Calculated properties

According to GGA-PBE, TiVMnCo intermetallic in #99 has an E_form of -0.3 eV per atom.
According to PET-OMAD-S (machine-learned potential), an As-for-Ge substitution in Ni4GeSi3 in #146 (substitution level 1/4) has a substitution energy E_sub of 0.7 eV.
At the MACE-MPA-0 (machine-learned potential) level, ScInCd2Al2O8 in Pm shows a VRH shear modulus G of 41.48 GPa, a Hill Young's modulus EH of 113.7 GPa, a highest Gamma-point phonon wavenumber of the calculated cell of 657.3 cm^-1, a ΔH_mix relative to ScCdAlO4 (R3m) and InCdAlO4 (R3m) of 9.480 meV per atom, a Poisson's ratio (Voigt–Reuss–Hill average) of 0.370 and a vL (polycrystal) of 6.097 km/s.
At the PBE+D3(BJ) level, an ultrathin sheet of ZrHfSSe3 in #6 (1-layer) shows a calculated smallest valence-to-conduction band gap at the same k-point of 0.546 eV.
According to r2SCAN meta-GGA, a (11-20)-oriented surface of tin germanide SnGe in #156 (hydrogen-terminated film, 6.5 Å thick) has a calculated smallest valence-to-conduction band gap at the same k-point of 1.298 eV.
According to HSE06@PBE, the (11-20) surface of Al3As2Sb in P3m1 (8.3 Å film) has an electron affinity (EA) of 4.0 eV.
At the PET-OMat-S+D3(BJ) (machine-learned potential) level, a (11-20)-oriented surface of ZnHg2S2Se in #156 (4.2 Å slab) shows a γ_surf of 0.3 J/m^2.
According to PBE0, wurtzite magnesium telluride has a calculated widest DOS gap near the Fermi level EF of 3.955 eV and a calculated energy of the lowest unoccupied state relative to the highest occupied state of 3.955 eV. As measured, it has a band gap of 3.49 eV (β, wurtzite, direct).
At the DFT-LDA level, an ultrathin sheet of TiZrTe3Se (remark: doubtful: it includes the strain energy of another functional's geometry) shows an E_form of -0.8 eV per atom.
According to MACE-MPA-0+D3(BJ) (machine-learned potential), Sn2Hf2Se7S in #8 has an E_form of -0.9 eV per atom.
At the PET-OMat-S (machine-learned potential) level, a (100)-oriented surface of Te2Se in #5 (14.4 Å slab) shows a γ_surf of 0.1 J/m^2.
At the PET-MAD-S 1.6 (machine-learned potential) level, a (010)-oriented surface of Ge2BiSbTe5 in #8 (9.1 Å slab) shows a γ_surf of 0.2 J/m^2.